Simulation summary

We ran TPSS on Ni5Si in P-62m and found that its density of states within about 0.2 eV of the Fermi level is 1.234 states/eV per atom. We ran r2SCAN+D3(BJ) on 1T'-tantalum(IV) telluride in C2/m (at 4.5 GPa) and found that its density of states within about 0.2 eV of the Fermi level is 0.332 states/eV per atom. We ran r2SCAN meta-GGA on AgCuCo6 in Pmm2 (at 7.5 GPa) and found that its density of states within about 0.2 eV of the Fermi level is 0.660 states/eV per atom, its spin polarisation near the Fermi level is -58.40 % and its largest spin moment on one atom is 2.011 μB. We ran N12 on HfTaSeTe3 in Pm and found that its density of states within about 0.2 eV of the Fermi level is 0.477 states/eV per atom.